formula; space group; method; density of states within about 0.4 eV of the Fermi level [states/eV per atom]
InB6N4As3; Imm2; DFT-PBEsol; 0.092
ordered PtGe0.5Sn0.5; Pmmn; DFT-PBEsol; 0.395